DFT results

PBE predicts that AgBS2 (I-42d) has a cell volume per atom of 16 Å³/atom.
GFN1-xTB (tight binding) gives ordered Mo0.5W0.5SSe (P-6m2) a CBM effective mass of 0.59 m0.
PBE gives In2GeSiO7 (Cm) an incompressibility of 130 GPa.
PBE predicts that a free-standing 2D crystal of CuCl2 (uniaxially strained in-plane by -1.5%, normal to a shortest lattice vector) has a b lattice parameter of 7.560 Å, an average nearest-neighbour interatomic distance of 2.278 Å, a thickness between the outermost atoms of 2.772 Å, a minimum first-shell distance around Cu of 2.278 Å, a distance from Cu to its farthest first-shell neighbor of 2.278 Å and a resulting in-plane strain in the transverse direction of 0.043 %.